r2SCAN meta-GGA run on tetragonal Ti2PdAl8 [P4/mmm, tetragonal] finished: density of states within about 0.4 eV of the Fermi level = 0.451 states/eV per atom
vdW-DF3-opt1 run on fluorite-type PtSn2 [Fm-3m, cubic], Pt-site Cu, Cu doping level: 25% (remark: doubtful) finished: density of states within about 0.4 eV of the Fermi level = 0.409 states/eV per atom